First-principles data

| compound | space group | theory | result |
|---|---|---|---|
| vacancy-ordered double perovskite Cs2HfBr6 | No. 225 | r2SCAN+rVV10 | density-of-states mass of conduction electrons 6.8 m₀; effective density of states for electrons at room temperature 4.4e+20 per cm³; energy separation between the two lowest conduction bands 0.00 eV; hole mass 1.7 m₀; hole DOS effective mass 6.3 m₀; effective density of states at the valence band edge at room temperature 4e+20 per cm³ |
| iron niobium telluride FeNbTe4 | No. 31 | HSE | theoretical energy band gap 0.00 eV |